{"compound": "Y7As3Se6", "space_group": "C2/m", "system": "(001) surface", "method": "r2SCAN+rVV10", "surface energy σ [J m⁻²]": 0.76}
{"compound": "cubic Ba2U2O7 (barium uranium oxide)", "space_group": "Fd-3m, #227", "method": "HSE06", "calculated direct band gap [eV]": 2.26}
{"compound": "niobium trisulfide-I", "space_group": "P-1, #2", "method": "r²SCAN", "r2SCAN high-frequency relative permittivity": 9.46}
{"compound": "rhombohedral Cu3Ir3RuTe16Zn", "space_group": "R-3, #148", "method": "r2SCAN+rVV10", "volumetric mass density [g/cm3]": 8.76, "formation energy ΔE_cp relative to the most competing phases [meV atom⁻¹]": 61, "cohesion energy [eV/atom]": 3.68, "D(E_F) [per eV per atom]": 0.34}
{"compound": "hexagonal aluminum oxide (Al2O3)", "space_group": "P6_3/mmc, #194", "expt.": "density 3.35 g/cm³ (χ); Al2O3 (corundum, R-3c): cohesive energy 731 kcal/mol", "method": "r²SCAN", "volumetric mass density [g/cm3]": 3.75, "formation energy ΔE_cp relative to the most competing phases [meV atom⁻¹]": 102, "cohesion energy [eV/atom]": 6.35}
{"compound": "SrCa(SO4)2", "space_group": "P-1", "system": "(1-10) surface", "method": "r²SCAN", "surface energy σ [J m⁻²]": 0.38}
{"compound": "monoclinic F2La2NiO3", "space_group": "C2/c, #15", "method": "r2SCAN+U", "maximum on-site magnetic moment [μ_B]": 1.68, "magnetisation μ_0M [T]": 0.00, "energy gain of the FM state over the most stable alternative spin configuration [meV per magnetic atom]": -69.1}
{"compound": "B4ON3F", "space_group": "Pnma", "method": "HSE06", "calculated energy gap [eV]": 6.13}
{"compound": "hexagonal titanium(II) sulfide (TiS)", "space_group": "P-6m2, #187", "system": "(11-20) surface plane", "method": "r²SCAN", "surface energy σ [J m⁻²]": 1.78}
{"compound": "hexagonal Mg7Zn3O10 (magnesium zinc oxide)", "space_group": "P-6m2, #187", "method": "derived from a search for surface states (r2SCAN)", "remark": "may differ on a face or cut of like energy", "semilocal E_g(surface)/E_g(bulk) [%]": 87}
{"compound": "trigonal Ca2PbF6 (calcium lead fluoride)", "space_group": "P-3m1, #164", "method": "HSE06", "calculated direct band gap [eV]": 6.31}
{"compound": "2H-barium nickelate", "space_group": "P6_3/mmc, #194", "method": "r²SCAN", "weighted surface energy of the Wulff shape [J m⁻²]": 0.90, "largest {hkl} Wulff area fraction [%]": 70, "particle flatness (Wulff model)": 1, "elongation of the crystal's equilibrium form": 2.52, "sphericity of the Wulff shape": 0.85, "energy of formation for a particle 5 nanometres in size [eV/atom]": -1.853}
{"compound": "cubic Li-Sc-Zn compound LiSc3Zn4", "space_group": "Im-3m, #229", "method": "r²SCAN", "ΔH_f [eV/atom]": -0.34}
{"compound": "trigonal CsLa2PS2", "space_group": "P-3m1, #164", "method": "r2SCAN+rVV10", "ΔH_f [eV/atom]": -2.07}
{"compound": "tetragonal ZnBeTe2 (zinc beryllium telluride)", "space_group": "I-42d, #122", "method": "r2SCAN+rVV10", "calculated energy gap [eV]": 2.32}
{"compound": "hexagonal AsS6Ta3", "space_group": "P6_3, #173", "method": "r²SCAN", "volumetric mass density [g/cm3]": 6.91, "cohesion energy [eV/atom]": 5.40}
{"compound": "scheelite-type zirconium orthosilicate", "expt.": "ZrSiO4 (amorphous): band gap 6.0 eV", "method": "HSE06", "calculated energy gap [eV]": 6.04}
{"compound": "monoclinic BeGeN4SnZn (100) surface", "space_group": "Pc, #7", "method": "r²SCAN", "surface energy σ [J m⁻²]": 1.84}
{"compound": "orthorhombic Sr3As4 (strontium arsenide)", "space_group": "Fdd2, #43", "method": "r2SCAN+rVV10", "volumetric mass density [g/cm3]": 4.72, "formation energy ΔE_cp relative to the most competing phases [meV atom⁻¹]": -11, "cohesion energy [eV/atom]": 3.75}
{"compound": "tetragonal Rb3Nb8O12 (rubidium niobium oxide)", "space_group": "I4/mmm, #139", "method": "PBEsol", "atomic volume [Å³ per atom]": 14.6}
{"compound": "orthorhombic SrTi2O5 (strontium titanium oxide)", "space_group": "Pbam, #55", "method": "r²SCAN", "K_0 [GPa]": 144}
{"compound": "triclinic CuIn2Al2F15 (copper indium aluminum fluoride)", "space_group": "P-1, #2", "method": "r2SCAN+rVV10", "atomic volume [Å³ per atom]": 11.7}
{"compound": "orthorhombic GdHfNO2", "space_group": "Pnma, #62", "method": "HSE06", "calculated direct band gap [eV]": 3.44}
{"compound": "orthorhombic Hf13Mo3N16 (hafnium molybdenum nitride)", "space_group": "Cmmm, #65", "method": "r²SCAN", "ΔH_f [eV/atom]": -1.61}